Computed values

Compound & Case & Theory & Remark & Transition level above valence band of Si (+2/0) [eV] \\
\hline
an O vacancy near the interface of SiO2 on Si(001) (model 3) & 2.7 Å into the amorphous SiO2 from interface 1, at a site bonded to 2 Si & HISS & one site in one model; one charge is only metastable; not converged with the cell's size; the same calculation in HSE06 missed its lab check & -1.54 \\